Relaxed structures from a DFT study of the Si vacancy at the C core of the 90° Shockley partial in SiC (F-43m)

They can include metastable forms and reference structures, such as a clean host or a free molecule. Learned potentials proposed many of the starting structures, and made any amorphous part.

The defect in the dipole's cell (C288Si287, charge +1, net moment 1 μB), relaxed in r2SCAN:
575
Lattice="15.0888 -15.1411 0.0158 16.9147 15.1411 -0.0209 0 0 12.3218" pbc="T T T"
Si 17.455 -12.285 0.011
C 8.441 -7.889 0.012
C 15.648 -5.365 0.005
C 20.934 -5.373 0.006
Si 22.704 -4.783 0.018
Si 6.602 -4.694 0.009
Si 17.435 -4.734 0.003
C 27.866 -2.954 0.018
C 22.778 -2.883 0.028
C 6.526 -2.803 0.005
C 17.548 -2.844 0.001
Si 2.877 -2.195 0.011
Si 14.036 -2.199 0.002
C 2.612 -0.308 0.033
C 14.296 -0.315 0.003
Si 0.808 0.321 0.006
Si 6.05 0.362 0.017
C 27.235 2.126 -0.008
C 16.276 2.21 -0.003
Si 23.505 2.74 0.042
Si 12.822 2.897 -0.001
C 18.151 4.733 -0.002
C 23.54 4.681 0.023
C 12.865 4.764 0.005
Si 25.346 5.32 -0.005
Si 14.629 5.372 0.001
Si 19.945 5.357 0
C 9.338 7.246 -0.003
C 14.638 7.249 0.006
C 19.965 7.254 -0.001
Si 11.101 7.848 0.02
Si 16.402 7.884 -0.002
Si 21.754 7.891 0.002
C 11.079 9.724 0.049
C 16.366 9.771 -0.003
C 21.731 9.791 -0.006
Si 12.842 10.325 0.011
Si 18.131 10.408 -0.008
C 18.032 12.297 -0.014
Si 14.484 12.899 -0.013
Si 24.543 -2.314 0.113
Si 10.913 0.5 0.138
C 25.233 -0.755 1.089
Si 8.813 0.505 1.166
C 9.411 -2.733 1.448
C 26.656 -0.522 1.422
C 13.042 -12.94 1.544
Si 14.81 -12.297 1.548
C 14.734 -10.409 1.547
C 20.029 -10.365 1.53
Si 11.128 -9.81 1.548
Si 16.504 -9.773 1.546
C 11.128 -7.893 1.544
C 16.491 -7.886 1.545
C 21.776 -7.876 1.538
Si 12.929 -7.257 1.546
Si 18.261 -7.252 1.544
Si 23.545 -7.292 1.55
C 12.967 -5.355 1.546
C 18.296 -5.369 1.544
C 7.551 -5.3 1.544
Si 20.069 -4.754 1.547
Si 9.369 -4.662 1.506
Si 14.773 -4.731 1.545
C 20.161 -2.869 1.541
C 14.883 -2.838 1.547
Si 11.34 -2.153 1.526
Si 16.699 -2.206 1.538
C 22.204 -0.395 1.499
C 16.941 -0.319 1.524
Si 18.763 0.311 1.495
Si 30.169 0.31 1.519
C 3.258 2.23 1.533
C 13.645 2.219 1.54
C 18.956 2.198 1.526
C 8.446 2.32 1.465
Si 26.273 2.712 1.543
Si 15.422 2.847 1.539
Si 20.783 2.804 1.53
Si 4.981 2.905 1.516
Si 10.197 2.946 1.524
C 15.494 4.733 1.541
C 20.842 4.707 1.537
C 26.239 4.65 1.532
C 10.217 4.798 1.538
Si 6.695 5.403 1.507
Si 11.987 5.379 1.544
Si 17.272 5.367 1.538
C 17.29 7.257 1.539
C 22.665 7.251 1.544
Si 13.752 7.862 1.549
Si 19.071 7.891 1.536
C 19.042 9.787 1.534
Si 15.471 10.389 1.539
Si 20.822 10.433 1.532
C 15.377 12.277 1.53
Si 17.116 12.929 1.525
C 16.882 14.819 1.519
Si 7.544 -7.233 1.553
C 23.54 -5.432 1.56
Si 25.278 -4.834 1.615
C 3.826 -2.812 1.554
Si 27.036 -2.377 1.57
Si 21.933 -2.278 1.564
Si 5.612 -2.143 1.567
C 5.335 -0.256 1.613
C 11.757 -0.3 1.589
Si 3.48 0.344 1.563
Si 13.5 0.327 1.558
C 24.395 2.045 1.613
Si 22.647 5.33 1.558
C 11.988 7.247 1.556
C 13.721 9.737 1.555
C 25.269 -2.927 1.735
Si 23.904 0.2 2.005
C 9.091 -0.276 2.893
Si 8.602 -2.104 3.02
C 29.303 -0.339 3.037
Si 21.33 0.263 3.026
Si 27.46 0.269 3.024
Si 7.576 2.948 3.014
C 7.578 4.805 3.042
C 15.71 -12.927 3.089
Si 17.462 -12.286 3.092
C 12.049 -10.423 3.087
C 17.393 -10.402 3.086
Si 13.834 -9.782 3.086
Si 19.148 -9.761 3.081
C 8.441 -7.889 3.09
C 13.823 -7.888 3.085
C 19.132 -7.887 3.083
Si 15.608 -7.257 3.084
Si 20.894 -7.274 3.082
Si 10.237 -7.233 3.08
C 15.648 -5.367 3.084
C 20.905 -5.415 3.087
C 10.258 -5.305 3.068
Si 22.667 -4.845 3.101
Si 12.082 -4.705 3.085
Si 17.432 -4.737 3.083
Si 6.654 -4.637 3.09
C 22.678 -3.017 3.102
C 27.872 -2.911 3.122
C 12.167 -2.807 3.095
C 17.539 -2.849 3.079
C 6.647 -2.669 3.09
Si 2.87 -2.196 3.088
Si 14.026 -2.193 3.089
Si 19.326 -2.227 3.078
C 2.622 -0.306 3.087
C 14.298 -0.309 3.11
C 19.547 -0.338 3.054
Si 0.823 0.323 3.072
Si 10.864 0.346 3.091
Si 16.105 0.322 3.084
C 21.659 2.148 3.088
C 11.013 2.238 3.059
C 16.283 2.209 3.076
C 27.248 2.159 3.065
C 5.82 2.353 3.068
Si 18.08 2.841 3.07
Si 29.038 2.823 3.062
Si 12.787 2.853 3.075
C 12.844 4.736 3.082
C 18.156 4.734 3.074
C 23.548 4.665 3.108
Si 25.353 5.323 3.078
Si 9.341 5.401 3.073
Si 14.618 5.357 3.081
Si 19.951 5.36 3.075
C 14.631 7.239 3.085
C 9.337 7.259 3.081
C 19.975 7.265 3.074
Si 11.103 7.853 3.096
Si 16.398 7.879 3.079
Si 21.77 7.908 3.077
C 11.087 9.725 3.122
C 16.364 9.767 3.077
C 21.763 9.83 3.071
Si 12.84 10.347 3.099
Si 18.128 10.406 3.073
C 18.029 12.295 3.066
Si 14.491 12.914 3.071
Si 6.013 0.502 3.215
Si 23.532 2.741 3.168
Si 24.344 -2.338 3.319
C 23.802 -0.516 3.826
Si 8.105 0.511 4.25
C 22.278 -0.5 4.432
C 8.436 2.322 4.549
C 13.039 -12.939 4.626
Si 14.81 -12.299 4.63
C 14.733 -10.41 4.628
C 20.027 -10.363 4.63
Si 11.15 -9.779 4.627
Si 16.503 -9.775 4.627
C 11.14 -7.873 4.621
C 16.488 -7.888 4.626
C 21.778 -7.878 4.622
Si 18.258 -7.256 4.623
Si 23.545 -7.284 4.64
Si 7.544 -7.231 4.63
Si 12.936 -7.248 4.624
C 12.974 -5.353 4.621
C 18.287 -5.377 4.625
C 23.547 -5.426 4.649
C 7.55 -5.301 4.629
Si 20.058 -4.769 4.626
Si 9.366 -4.663 4.621
Si 14.777 -4.731 4.623
C 20.132 -2.895 4.625
C 3.809 -2.829 4.622
C 14.889 -2.842 4.623
C 9.404 -2.735 4.618
Si 21.894 -2.33 4.626
Si 26.969 -2.277 4.648
Si 16.7 -2.206 4.621
Si 5.577 -2.144 4.627
C 26.732 -0.387 4.567
C 16.941 -0.32 4.62
Si 3.417 0.336 4.647
Si 13.437 0.338 4.647
Si 18.738 0.315 4.603
Si 30.172 0.311 4.587
C 3.25 2.229 4.622
C 13.634 2.22 4.619
C 18.946 2.204 4.611
Si 15.419 2.843 4.615
Si 20.768 2.823 4.613
Si 26.341 2.813 4.634
Si 4.976 2.91 4.62
Si 10.192 2.902 4.597
C 15.492 4.73 4.618
C 20.836 4.721 4.616
C 26.279 4.712 4.616
C 10.213 4.77 4.608
Si 22.643 5.341 4.631
Si 6.696 5.4 4.594
Si 11.98 5.372 4.622
Si 17.271 5.363 4.615
C 11.984 7.244 4.633
C 17.289 7.253 4.617
C 22.663 7.258 4.617
Si 13.751 7.861 4.626
Si 19.069 7.888 4.614
C 13.722 9.736 4.629
C 19.038 9.781 4.611
Si 15.471 10.391 4.618
Si 20.816 10.425 4.609
C 15.382 12.281 4.61
Si 17.121 12.93 4.607
C 16.897 14.823 4.591
Si 25.3 -4.825 4.692
Si 11.297 -2.155 4.65
C 5.162 -0.282 4.682
C 11.577 -0.27 4.694
C 24.559 2.145 4.727
C 25.286 -2.973 4.76
Si 24.994 0.27 4.991
C 7.825 -0.283 5.96
C 10.274 -5.327 6.149
Si 8.321 -2.137 6.092
C 19.628 -0.336 6.106
C 29.363 -0.343 6.132
Si 21.493 0.269 6.054
Si 27.574 0.263 6.096
C 21.681 2.166 6.128
C 5.871 2.257 6.145
Si 18.073 2.843 6.15
Si 7.585 2.934 6.102
C 7.577 4.791 6.128
Si 9.342 5.386 6.148
C 18.036 12.297 6.149
Si 14.482 12.903 6.149
C 15.706 -12.928 6.174
Si 17.457 -12.285 6.174
C 12.052 -10.416 6.169
C 17.393 -10.398 6.168
Si 13.836 -9.778 6.17
Si 19.146 -9.743 6.163
C 8.442 -7.878 6.172
C 13.823 -7.884 6.166
C 19.137 -7.869 6.164
Si 15.608 -7.255 6.166
Si 20.905 -7.254 6.163
Si 10.242 -7.238 6.162
C 15.647 -5.364 6.166
C 20.93 -5.379 6.168
Si 22.701 -4.784 6.188
Si 6.602 -4.692 6.168
Si 12.092 -4.715 6.161
Si 17.433 -4.735 6.165
C 22.758 -2.895 6.191
C 27.857 -2.924 6.172
C 6.526 -2.802 6.165
C 12.198 -2.824 6.161
C 17.54 -2.845 6.164
Si 2.879 -2.195 6.173
Si 14.036 -2.198 6.164
Si 19.334 -2.22 6.157
C 2.616 -0.308 6.196
C 14.297 -0.315 6.164
Si 0.814 0.322 6.171
Si 16.095 0.321 6.153
Si 6.049 0.362 6.178
C 16.276 2.209 6.156
C 27.263 2.156 6.166
C 11.069 2.347 6.152
Si 23.531 2.778 6.201
Si 29.043 2.831 6.156
Si 12.821 2.897 6.158
C 18.15 4.733 6.155
C 23.542 4.696 6.17
C 12.864 4.766 6.163
Si 25.349 5.338 6.157
Si 14.629 5.372 6.16
Si 19.944 5.36 6.155
C 9.34 7.243 6.159
C 14.638 7.248 6.163
C 19.965 7.256 6.155
Si 11.104 7.85 6.181
Si 16.403 7.883 6.158
Si 21.753 7.896 6.155
C 11.086 9.715 6.209
C 16.368 9.77 6.156
C 21.731 9.794 6.15
Si 12.835 10.346 6.168
Si 18.132 10.408 6.153
Si 24.525 -2.314 6.347
Si 10.914 0.5 6.298
C 25.066 -0.489 6.791
Si 8.813 0.505 7.327
C 26.59 -0.504 7.483
C 9.412 -2.731 7.609
C 22.174 -0.367 7.647
C 8.446 2.319 7.626
C 13.045 -12.94 7.711
Si 14.81 -12.297 7.714
C 14.735 -10.409 7.709
C 20.029 -10.366 7.692
Si 11.128 -9.803 7.71
Si 16.504 -9.772 7.708
C 11.13 -7.887 7.705
C 16.491 -7.885 7.706
C 21.776 -7.879 7.699
Si 12.93 -7.254 7.707
Si 18.262 -7.25 7.705
Si 23.546 -7.293 7.712
Si 7.544 -7.224 7.714
C 12.968 -5.353 7.708
C 18.296 -5.367 7.705
C 23.546 -5.441 7.722
C 7.551 -5.294 7.705
Si 20.069 -4.75 7.707
Si 9.37 -4.659 7.667
Si 14.774 -4.73 7.707
C 20.158 -2.864 7.703
C 3.826 -2.812 7.716
C 14.883 -2.837 7.71
Si 21.929 -2.259 7.717
Si 26.98 -2.343 7.718
Si 11.341 -2.151 7.687
Si 16.699 -2.205 7.703
Si 5.612 -2.143 7.729
C 11.758 -0.299 7.75
C 16.941 -0.318 7.691
Si 3.48 0.344 7.728
Si 13.501 0.328 7.72
Si 18.763 0.314 7.664
Si 30.17 0.309 7.679
C 3.258 2.229 7.696
C 13.646 2.22 7.7
C 18.953 2.202 7.684
Si 26.256 2.737 7.705
Si 15.423 2.847 7.699
Si 20.777 2.818 7.68
Si 4.98 2.904 7.678
Si 10.197 2.945 7.685
C 15.494 4.733 7.7
C 20.838 4.72 7.691
C 26.239 4.67 7.693
C 10.218 4.795 7.699
Si 6.695 5.402 7.669
Si 11.987 5.377 7.704
Si 17.273 5.366 7.698
Si 22.64 5.359 7.702
C 11.989 7.241 7.716
C 17.291 7.257 7.699
C 22.661 7.271 7.695
Si 13.752 7.86 7.704
Si 19.071 7.892 7.697
C 13.723 9.733 7.703
C 19.042 9.787 7.695
Si 15.469 10.387 7.696
Si 20.823 10.433 7.693
C 15.379 12.274 7.686
Si 17.115 12.928 7.686
C 16.884 14.818 7.685
Si 25.295 -4.838 7.787
C 5.335 -0.256 7.775
C 24.365 2.145 7.785
C 25.275 -2.992 7.882
Si 23.922 0.293 8.016
C 9.092 -0.276 9.054
Si 27.362 0.247 9.117
C 12.041 -10.433 9.247
C 17.393 -10.402 9.248
Si 13.828 -9.787 9.247
Si 19.148 -9.759 9.242
C 13.821 -7.892 9.246
C 19.134 -7.884 9.244
Si 15.607 -7.258 9.246
Si 20.897 -7.269 9.241
Si 10.236 -7.23 9.242
C 15.649 -5.367 9.245
C 20.912 -5.406 9.246
C 10.259 -5.303 9.23
Si 12.083 -4.705 9.247
Si 17.435 -4.734 9.244
C 27.87 -2.947 9.248
C 17.544 -2.846 9.243
Si 19.334 -2.219 9.24
Si 8.603 -2.103 9.182
C 19.566 -0.33 9.224
C 29.268 -0.349 9.179
Si 0.818 0.321 9.237
Si 16.106 0.323 9.249
Si 21.357 0.292 9.18
C 27.219 2.138 9.219
C 11.013 2.237 9.22
C 16.283 2.21 9.238
C 21.64 2.179 9.239
C 5.82 2.352 9.229
Si 18.081 2.842 9.231
Si 29.018 2.808 9.222
Si 7.576 2.947 9.175
Si 12.787 2.853 9.236
C 12.844 4.734 9.244
C 18.157 4.735 9.236
C 7.578 4.803 9.203
Si 25.344 5.334 9.238
Si 9.34 5.398 9.234
Si 14.618 5.357 9.241
Si 19.952 5.363 9.236
C 14.63 7.238 9.244
C 9.337 7.253 9.243
C 19.976 7.267 9.236
Si 16.398 7.878 9.24
Si 21.77 7.912 9.239
C 16.362 9.766 9.238
C 21.763 9.833 9.234
Si 12.84 10.329 9.246
Si 18.127 10.405 9.234
C 18.027 12.294 9.227
Si 14.474 12.903 9.217
C 15.71 -12.928 9.252
Si 17.462 -12.287 9.254
C 8.441 -7.881 9.252
Si 22.677 -4.833 9.252
Si 6.654 -4.635 9.252
C 22.7 -2.997 9.255
C 12.168 -2.806 9.257
C 6.648 -2.668 9.252
Si 2.869 -2.198 9.25
Si 14.027 -2.192 9.252
C 2.619 -0.307 9.251
C 14.299 -0.308 9.273
Si 10.864 0.346 9.252
Si 23.48 2.827 9.283
C 23.524 4.732 9.253
Si 11.107 7.84 9.261
C 11.095 9.695 9.289
Si 24.388 -2.308 9.422
Si 6.013 0.502 9.377
C 23.794 -0.472 9.801
Si 8.105 0.511 10.411
C 22.381 -0.469 10.567
C 26.867 -0.514 10.703
Si 30.136 0.301 10.739
C 8.436 2.322 10.71
C 13.027 -12.948 10.783
Si 14.802 -12.305 10.789
C 14.729 -10.414 10.788
C 20.028 -10.362 10.791
Si 11.137 -9.794 10.786
Si 16.501 -9.776 10.788
C 11.135 -7.882 10.781
C 16.488 -7.888 10.786
C 21.778 -7.876 10.782
Si 12.932 -7.254 10.784
Si 18.26 -7.253 10.783
Si 23.546 -7.284 10.796
Si 7.543 -7.231 10.794
C 12.973 -5.356 10.782
C 18.294 -5.372 10.785
C 23.548 -5.423 10.805
C 7.55 -5.301 10.791
Si 20.067 -4.76 10.783
Si 25.303 -4.835 10.837
Si 9.366 -4.664 10.782
Si 14.777 -4.732 10.784
C 20.156 -2.881 10.784
C 3.808 -2.831 10.784
C 14.89 -2.842 10.785
C 9.404 -2.735 10.779
Si 21.927 -2.309 10.772
Si 27.013 -2.341 10.784
Si 11.297 -2.155 10.811
Si 16.703 -2.205 10.783
Si 5.577 -2.144 10.789
C 5.161 -0.282 10.843
C 16.948 -0.319 10.783
Si 3.417 0.335 10.809
Si 13.436 0.339 10.808
Si 18.751 0.317 10.767
C 3.251 2.229 10.784
C 13.634 2.221 10.781
C 18.945 2.206 10.776
C 24.452 2.359 10.812
Si 15.42 2.844 10.777
Si 20.763 2.826 10.774
Si 26.293 2.754 10.774
Si 4.976 2.91 10.781
Si 10.192 2.9 10.759
C 15.492 4.732 10.78
C 20.835 4.723 10.782
C 26.263 4.689 10.774
C 10.213 4.768 10.77
Si 6.697 5.401 10.754
Si 11.981 5.367 10.787
Si 17.272 5.363 10.777
Si 22.64 5.351 10.798
C 11.986 7.236 10.8
C 17.289 7.254 10.779
C 22.661 7.265 10.786
Si 13.751 7.855 10.787
Si 19.07 7.887 10.778
C 13.721 9.728 10.789
C 19.038 9.78 10.773
Si 15.468 10.388 10.777
Si 20.816 10.423 10.773
C 15.373 12.279 10.766
Si 17.113 12.929 10.765
C 16.877 14.82 10.752
C 25.299 -2.966 10.89
C 11.576 -0.269 10.855
C 7.825 -0.284 12.122
Si 27.508 0.247 12.236
Si 21.54 0.266 12.213
C 15.704 -12.928 12.331
C 12.042 -10.429 12.328
C 17.392 -10.397 12.329
Si 13.83 -9.785 12.329
Si 19.146 -9.742 12.323
C 13.82 -7.889 12.327
C 19.138 -7.866 12.324
Si 15.607 -7.257 12.327
Si 20.907 -7.252 12.322
Si 10.239 -7.245 12.322
C 10.272 -5.332 12.31
Si 12.091 -4.718 12.322
C 12.197 -2.825 12.321
Si 19.346 -2.219 12.315
Si 8.321 -2.138 12.253
C 19.657 -0.337 12.266
C 29.331 -0.349 12.301
Si 16.094 0.322 12.312
C 21.672 2.153 12.296
C 5.872 2.258 12.305
C 11.069 2.347 12.314
Si 18.074 2.843 12.314
Si 29.028 2.815 12.309
Si 7.586 2.935 12.262
C 7.577 4.792 12.288
Si 9.341 5.386 12.308
